amorphous Ga2O3, Ga atom (bonded to 5 O at 1.85 to 2.00 Å), defect-free, quenched sample 8 by r²SCAN (remark: such values missed their lab check; a learned potential made the glass) -> ⁷¹Ga quadrupolar coupling constant C_Q -7.5 MHz, quadrupole asymmetry parameter η 0.57
amorphous In-Ga mixed oxide with a molar In-to-Ga ratio of 1:5, Ga atom (bonded to 5 O; 3.71 Å from the defect) at an O vacancy holding one H (charge -1; as H on metal; the missing O was bonded to 3 Ga; nearest metals Ga at 2.0 Å, Ga at 2.2 Å, Ga at 2.2 Å, Ga at 3.4 Å and In at 3.5 Å) by HSE06 on r²SCAN geometries (remark: such values missed their lab check; a learned potential made the glass; it may ionize in a larger cell; metals trap two of the electrons, and in HSE06 such forms are almost never as stable as charge +1) -> ⁷¹Ga quadrupolar coupling constant C_Q 11.7 MHz